DFT results

Crystal	Space group	Method	Result
monoclinic PdSc2Si2	#12	r²SCAN	elastic tensor component C46 6.7 GPa
VNiRuGa	I-4m2	r²SCAN	E_form -0.38 eV atom⁻¹